{"compound": "the reaction Al(CH3CH(CH2)CH3)F2* → AlF2* + CH3CH(CH2)CH3* on Al/Rh-terminated RhAl(110)", "method": "RPBE//rev-vdW-DF2", "remark": "this method puts whole depositions too far uphill", "reaction energy at infinite separation of the adsorbed species [eV]": 0.22}
{"compound": "the gas-phase protolysis InCl3 + N2H4 → In(NH2NH)Cl2 + HCl", "method": "collision-limit rate theory on PW6B95-D3(BJ)//ωB97X-D3(BJ)", "remark": "the same calculation in ωB97M-V missed its lab check on rates; no saddle was found, and the real rate may be far lower; the pair may be trapped as a complex", "log10 rate constant (upper bound, cm3 molecule-1 s-1, 100 °C, high-P limit)": -22.7, "log10 rate constant (upper bound, cm3 molecule-1 s-1, 200 °C, high-P limit)": -19.8, "log10 rate constant (upper bound, cm3 molecule-1 s-1, 300 °C, high-P limit)": -18.0, "log10 rate constant (upper bound, cm3 molecule-1 s-1, 400 °C, high-P limit)": -16.6}
{"compound": "the gas-phase reaction Si(CH3)3(NHSi(CH3)3) + Si(NH2)4 → Si(CH3)3(NHSi(NH2)3) + Si(CH3)3(NH2)", "system": "second reactant: a molecular model of an amino group; surface modeled: silicon nitride", "method": "ωB97X-D3(BJ)", "S(TS) − S(separated reactants) at 298 K and 1 bar on the singlet spin surface [J/(mol K)]": -197.2, "change in zero-point energy on going from the free reactants to the singlet transition state [kJ mol⁻¹]": 2.3}
{"compound": "polar o-Hf0.5Zr0.5O2 with 6.25% of the cations replaced by Dy and 1.56% of the O sites left vacant as compensation", "system": "σ = 0, single SQS configuration, Hf15Zr15Dy2O63", "method": "DFT-LDA", "mean static relative permittivity at constant strain": 22.9, "static dielectric constant along the long a axis at fixed strain": 19.9, "static dielectric constant along b at fixed strain": 24.4, "ε_33^S (static, polar axis c)": 24.2}
{"compound": "the gas-phase dissociative electron attachment e⁻ + PF5 → PF4⁻ + F", "method": "PBE0-D3(BJ)//ωB97X-D3(BJ)", "remark": "not checked against measurements", "minimum energy thermochemically required for the reaction at 0 K [eV]": 2.49}
{"compound": "α-cristobalite SiO2(101) with 4.9 single silanols per nm²", "system": "etch step (*O)3Si(OH) + HF(g) → (*O)3SiF + H2O(g) (HF replacing OH), 1.63 nm² cell", "method": "HSE06-D3(BJ)//r2SCAN+rVV10", "remark": "not checked against measurements", "reactant adsorption energy before reaction (negative means binding) [eV]": -0.65, "overall reaction energy, separated reactants to separated products [eV]": -0.23, "E_rxn at the best site found, isolated reactants to isolated products [eV]": -0.32, "ΔE_rxn (separated reactants → adsorbed products, before desorption) [eV]": -0.58, "E_des(product) [eV]": 0.35}
{"compound": "Hf0.5Zr0.5O2 (polar orthorhombic, Pca2_1) co-doped with La on 6.25% and Ge on 3.12% of cation sites, with charge-compensating vacancies on 1.56% of the O sublattice", "system": "all stresses relaxed to zero, one SQS model Zr15Hf14La2GeO63, homogeneous (not domain-wall) switching with polar and spacer layers swapped", "method": "DFT-LDA", "remark": "not checked against measurements; includes an atom's hop to another site", "polarization reversal barrier [meV per formula unit]": 27.6, "end-point energy difference of the switching path (final minus initial) at fixed dopant arrangement [meV per formula unit]": -7.3, "spontaneous polarization P_s (half the switched charge along c) [μC/cm²]": 50.2}
{"compound": "two-atom system of uncharged Kr and Ru in free space", "system": "lowest-energy spin-unrestricted solution found", "method": "scalar-relativistic r2SCAN", "net number of unpaired spins at a separation of 0.4 Å": 2, "net number of unpaired spins at a separation of 0.45 Å": 0.00, "net number of unpaired spins at a separation of 0.5 Å": 0.00, "net number of unpaired spins at a separation of 0.6 Å": 0.00, "net number of unpaired spins at a separation of 0.7 Å": 0.00, "net number of unpaired spins at a separation of 0.8 Å": 0.00}